amorphous In-Ga-Zn oxide (In:Ga:Zn = 1:3:2), O atom (bonded to 2 In and 2 Ga; to 2 In and 1 Ga without the defect; 3.95 Å from the defect) at interstitial H (charge -1; as a hydroxyl; nearest metals Zn at 2.4 Å, In at 2.7 Å, In at 2.8 Å, Ga at 2.8 Å and Ga at 3.0 Å) by r²SCAN (remark: such values missed their lab check; a learned potential made the glass; it may ionize in a larger cell; metals trap two of the electrons, and in HSE06 such forms are almost never as stable as charge +1) => quadrupole coupling C_Q of ¹⁷O -2.63 MHz, field-gradient asymmetry η 0.27
amorphous InGaZnO4 of low density (4.75 g/cm³), O atom (bonded to 2 In, 1 Ga and 1 Zn; 3.32 Å from the defect) at interstitial H (charge -1; as a hydroxyl; nearest metals Zn at 2.6 Å, In at 2.7 Å, Ga at 2.7 Å, Zn at 2.8 Å and Ga at 2.9 Å) by HSE06 on r2SCAN geometries (remark: such values missed their lab check; a learned potential made the glass; metals trap two of the electrons, and in HSE06 such forms are almost never as stable as charge +1; includes a lasting rearrangement of the glass) => quadrupole coupling C_Q of ¹⁷O -2.28 MHz
indium zinc oxide (amorphous, 1 In per 2 Zn), O atom (bonded to 1 In and 3 Zn at 1.97 to 2.07 Å), quenched sample no. 1, free of defects by HSE06 on r2SCAN geometries (remark: such values missed their lab check; a learned potential made the glass; the sign means little, as η is near 1) => quadrupole coupling C_Q of ¹⁷O -2.60 MHz
gallium zinc oxide (amorphous, 1 Ga per 1 Zn), O atom (bonded to 1 Ga and 2 Zn; 3.12 Å from the defect) at an O vacancy (charge 0; the missing O was bonded to 2 Ga and 2 Zn; nearest metals Zn at 1.7 Å, Ga at 1.8 Å, Ga at 1.8 Å, Zn at 2.6 Å and Zn at 3.1 Å) by LAK on r2SCAN geometries (remark: such values missed their lab check; a learned potential made the glass; the sign means little, as η is near 1) => quadrupole coupling C_Q of ¹⁷O -4.39 MHz
amorphous In-Ga-Zn-O (In:Ga:Zn = 5:1:3), O atom (bonded to 2 In and 1 Zn; 2.60 Å from the defect) at an O vacancy (charge +2; the missing O was bonded to 4 In; nearest metals In at 2.2 Å, In at 2.4 Å, In at 2.4 Å, In at 2.4 Å and Zn at 3.6 Å) by r²SCAN (remark: such values missed their lab check; a learned potential made the glass) => quadrupole coupling C_Q of ¹⁷O 4.99 MHz, field-gradient asymmetry η 0.67
amorphous In-Ga-Zn oxide (In:Ga:Zn = 2:1:1), O atom (bonded to 3 In and 1 Zn; 3.88 Å from the defect) at an O vacancy (charge +2; the missing O was bonded to 2 In and 2 Zn; nearest metals Zn at 2.2 Å, Zn at 2.4 Å, In at 2.5 Å, In at 2.7 Å and Ga at 2.9 Å) by LAK on r2SCAN geometries (remark: such values missed their lab check; a learned potential made the glass; includes a lasting rearrangement of the glass) => quadrupole coupling C_Q of ¹⁷O 1.53 MHz
amorphous In-Zn oxide (In:Zn = 1:1), O atom (of a hydroxyl; neighbours In at 2.12 Å (which has 5 O), In at 2.16 Å (5 O), Zn at 2.46 Å (5 O); H at 1.040 Å; 1.04 Å from the defect) at interstitial H (charge +1; as a hydroxyl; nearest metals Zn at 2.4 Å, In at 2.5 Å, Zn at 2.6 Å, In at 2.7 Å and Zn at 2.7 Å) by r²SCAN (remark: such values missed their lab check; a learned potential made the glass; includes a lasting rearrangement of the glass) => quadrupole coupling C_Q of ¹⁷O 3.50 MHz, field-gradient asymmetry η 0.41
indium gallium oxide (amorphous, 1 In per 1 Ga), O atom (bonded to 1 In and 2 Ga; to 2 In and 2 Ga without the defect; 2.78 Å from the defect) at an O vacancy holding one H (charge -1; as H on metal; the missing O was bonded to 1 In and 2 Ga; nearest metals In at 1.5 Å, Ga at 1.7 Å, Ga at 2.7 Å, Ga at 3.5 Å and In at 3.7 Å) by HSE06 on r2SCAN geometries (remark: such values missed their lab check; a learned potential made the glass; metals trap two of the electrons, and in HSE06 such forms are almost never as stable as charge +1) => quadrupole coupling C_Q of ¹⁷O 6.38 MHz
amorphous In-Ga-Zn-O (In:Ga:Zn = 3:1:2), O atom (bonded to 3 In and 1 Zn; 3.75 Å from the defect) at interstitial H (charge +1; as a hydroxyl; nearest metals In at 2.6 Å, In at 2.6 Å, In at 2.7 Å, In at 3.1 Å and In at 3.3 Å) by LAK on r2SCAN geometries (remark: such values missed their lab check; a learned potential made the glass) => quadrupole coupling C_Q of ¹⁷O -1.42 MHz
amorphous In-Ga-Zn-O (In:Ga:Zn = 2:1:2), O atom (bonded to 2 Ga and 1 Zn; 3.49 Å from the defect) at an O vacancy holding one H (charge +1; as H on metal; the missing O was bonded to 2 In and 2 Zn; nearest metals Zn at 1.8 Å, Zn at 1.9 Å, In at 2.2 Å, In at 2.6 Å and Ga at 3.4 Å) by HSE06 on r2SCAN geometries (remark: such values missed their lab check; a learned potential made the glass) => quadrupole coupling C_Q of ¹⁷O 3.91 MHz
amorphous In-Ga-Zn oxide (In:Ga:Zn = 2:2:1), O atom (bonded to 3 In and 1 Zn at 2.01 to 2.26 Å), defect-free, quenched sample 1 by LAK on r2SCAN geometries (remark: such values missed their lab check; a learned potential made the glass) => quadrupole coupling C_Q of ¹⁷O -1.29 MHz
amorphous In-Ga-Zn oxide (In:Ga:Zn = 1:2:1), O atom (bonded to 4 In at 2.05 to 2.28 Å), defect-free, quenched sample 3 by r²SCAN (remark: such values missed their lab check; a learned potential made the glass) => quadrupole coupling C_Q of ¹⁷O 1.96 MHz, field-gradient asymmetry η 0.36